Crystal & Case & Method & Remark & Electron-impact ionization rate coefficient (Maxwellian electrons, kT = 2 eV) [m³/s] & Electron-impact ionization rate coefficient (Maxwellian electrons, kT = 3 eV) [m³/s] & Electron-impact ionization rate coefficient (Maxwellian electrons, kT = 5 eV) [m³/s] & Electron-impact ionization rate coefficient (Maxwellian electrons, kT = 10 eV) [m³/s] \\
\hline
gaseous Ta(iPr)F4 & name: tetrafluoro(isopropyl)tantalum & binary-encounter-Bethe (BEB) theory on G0W0 levels//ωB97X-D3(BJ) & not checked against measurements & 1.4e-16 & 1.6e-15 & 1.4e-14 & 8.9e-14 \\
gaseous TiPhCl3 & name: trichloro(phenyl)titanium & binary-encounter-Bethe (BEB) theory on G0W0 levels//ωB97X-D3(BJ) & not checked against measurements & 6.5e-16 & 5.6e-15 & 3.7e-14 & 1.9e-13 \\
gaseous TeMe(NHtBu) & name: (tert-butylamido)(methyl)tellurium & binary-encounter-Bethe (BEB) theory on Hartree-Fock orbitals with an ωB97M-V threshold & not checked against measurements & 1.1e-15 & 6.5e-15 & 3.4e-14 & 1.6e-13 \\
gaseous BMe(OtBu) & name: (tert-butoxo)(methyl)boron & binary-encounter-Bethe (BEB) theory on G0W0 levels//ωB97X-D3(BJ) & not checked against measurements & 5.6e-16 & 3.7e-15 & 2.3e-14 & 1.2e-13 \\
gaseous Pd(NH2)(hfac) & name: amido(hexafluoroacetylacetonato)palladium & binary-encounter-Bethe (BEB) theory on G0W0 levels//ωB97X-D3(BJ) & not checked against measurements & 4.3e-16 & 3.6e-15 & 2.5e-14 & 1.5e-13 \\
gaseous Nb(OH) & name: hydroxoniobium & binary-encounter-Bethe (BEB) theory on G0W0 levels//ωB97X-D3(BJ) & not checked against measurements & 1.7e-15 & 7.5e-15 & 2.9e-14 & 9.7e-14 \\
gaseous GeBrI3 & name: bromotriiodogermane & binary-encounter-Bethe (BEB) theory on G0W0 levels//ωB97X-D3(BJ) & not checked against measurements & 1.1e-15 & 8.5e-15 & 4.9e-14 & 2.1e-13 \\
gaseous Ru(CO) & name: carbonylruthenium & binary-encounter-Bethe (BEB) theory on G0W0 levels//ωB97X-D3(BJ) & not checked against measurements & 1.1e-15 & 5.6e-15 & 2.5e-14 & 9.7e-14 \\
gaseous SiMe3(nBu) & name: butyltrimethylsilane & binary-encounter-Bethe (BEB) theory on G0W0 levels//ωB97X-D3(BJ) & not checked against measurements & 4.6e-16 & 4.4e-15 & 3.2e-14 & 1.7e-13 \\
gaseous ZrCl2(NMe2) & name: dichloro(dimethylamido)zirconium & binary-encounter-Bethe (BEB) theory on G0W0 levels//ωB97X-D3(BJ) & not checked against measurements & 8.8e-16 & 5.7e-15 & 3.2e-14 & 1.5e-13 \\
gaseous In(MeCp)Me2 & name: dimethyl(methylcyclopentadienyl)indium & binary-encounter-Bethe (BEB) theory on G0W0 levels//ωB97X-D3(BJ) & not checked against measurements & 1.3e-15 & 8e-15 & 4.4e-14 & 2e-13 \\
gaseous Ru(CO)3(NH3) & name: amminetricarbonylruthenium & binary-encounter-Bethe (BEB) theory on G0W0 levels//ωB97X-D3(BJ) & not checked against measurements & 1.3e-15 & 7e-15 & 3.3e-14 & 1.5e-13 \\
gaseous InMe2(OiPr) & name: isopropoxodimethylindium & binary-encounter-Bethe (BEB) theory on G0W0 levels//ωB97X-D3(BJ) & not checked against measurements & 5.4e-16 & 4.3e-15 & 2.8e-14 & 1.5e-13 \\
gaseous Rh(CNMe) & name: (methyl isocyanide)rhodium & binary-encounter-Bethe (BEB) theory on G0W0 levels//ωB97X-D3(BJ) & not checked against measurements & 2e-15 & 9.3e-15 & 3.8e-14 & 1.4e-13 \\
gaseous ZrMeCl2 & name: dichloro(methyl)zirconium & binary-encounter-Bethe (BEB) theory on G0W0 levels//ωB97X-D3(BJ) & not checked against measurements & 5.7e-16 & 4.1e-15 & 2.4e-14 & 1.2e-13 \\
gaseous SiF2Cl & name: chlorodifluorosilyl radical & binary-encounter-Bethe (BEB) theory on G0W0 levels//ωB97X-D3(BJ) & not checked against measurements & 9.2e-17 & 9.2e-16 & 7.3e-15 & 4.5e-14 \\